Simulation summary

According to r²SCAN, TaCr₂SiC₄ (P3m1, #156) (at a pressure of 4.5 GPa) (remark: without LO-TO splitting) has a highest zone-center phonon of 745 cm-1.

According to HSE, Ba₄Cu (Pm-3m, #221) has a volume of 57 Å³/atom.

At the TASK level, In2TeSe (Cm) (+3% uniaxial strain along [010]) shows a calculated band gap of 1.0 eV.

According to r²SCAN, Cs₂AcLaSe₄ (P2/m, #10) has a formation energy of -2.1 eV/atom.

At the GGA-PBEsol level, InGa₅NPSb₄ (Pmm2, #25) shows a formation energy of -0.1 eV/atom.

At the PBEsol+D3(BJ) level, Bi4SSe3Te2 (R3m) (remark: doubtful: it includes the strain energy of another functional's geometry) shows a formation energy of -0.3 eV/atom.

At the vdW-DF-cx level, Mn₃FeNi₂ (P4/mmm, #123) (under biaxial strain of -1.5% in the (110) plane) shows a calculated band gap of 0.0 eV.

At the rev-vdW-DF2 level, ZrPtGa (P6₃/mmc, #194) (ε_[11-20] = +1.5%, uniaxial) shows a lowest optical phonon at the zone centre (negative if imaginary) of 51.93 cm⁻¹.

At the r²SCAN level, ZrNiCuZn (F-43m, #216) (in the unit cell of TiNiCuZn) shows a mean distance to the nearest neighbour of 2.544 Å and a mean distance from the Zr site to its 8 nearest neighbours of 2.544 Å.

According to r²SCAN, ScZrNi₄Ga₂ (P-6m2, #187) has a calculated band gap of 0.0 eV.

At the HSE level, RbAgSe (P4/nmm, #129) shows a volume of 29 Å³/atom.

At the r²SCAN level, CsAgH2I4 (I422) (on the lattice of CsKH2I4) shows a mean distance to the nearest neighbour of 2.407 Å and a mean distance from the Ag site to its 8 nearest neighbours of 3.857 Å.